Calculated properties

Q: What does a collision-limit estimate on r²SCAN-D4//PBE0-D3(BJ) give for the gas-phase reaction Cr(CO)5(CNMe) → Cr(CO)5 + CNMe (CNMe: methyl isocyanide) (remark: not checked against measurements)?
A: The log10 of the upper-bound first-order rate constant (s⁻¹) in the high-pressure limit at 200 °C is -3.5, the log10 of the upper-bound first-order rate constant (s⁻¹) in the high-pressure limit at 300 °C is 0.4 and the log10 of the upper-bound first-order rate constant (s⁻¹) in the high-pressure limit at 400 °C is 3.1.